Calculations on Cl diffusion along the Σ13 (510)[001] symmetric tilt grain boundary in fcc Cu with DFT (r2SCAN) (remark: this method missed its lab check) yield an energy barrier for migration along [001] of the pair formed by Cl on a Cu site and a Cu vacancy of 1.14 eV, an energy barrier for migration along [15̄0] of the pair formed by Cl on a Cu site and a Cu vacancy of 2.44 eV, a barrier to chlorine migration by an interstitial or interstitialcy mechanism along [001] of 0.53 eV and a barrier to chlorine migration by an interstitial or interstitialcy mechanism along [15̄0] of 1.78 eV.